Calculated properties

YScGaN<sub>3</sub> (space group #156) | SevenNet-0+D3(BJ) (machine-learned potential) | bulk modulus B<sub>0</sub> 207 GPa
BaAlSn (space group P-6m2) | DFT-r2SCAN | bulk modulus B<sub>0</sub> 41 GPa
TiN (titanium nitride) (space group #225), at the lattice parameters of ZrN | WC | bulk modulus B<sub>0</sub> 88 GPa [lab value: unstrained TiN (cubic, Fm-3m): bulk modulus = 325 GPa]
3R-tungsten disulfide | optB88-vdW | bulk modulus B<sub>0</sub> 59 GPa [lab value: WS2 (P63/mmc): bulk modulus = 61 GPa]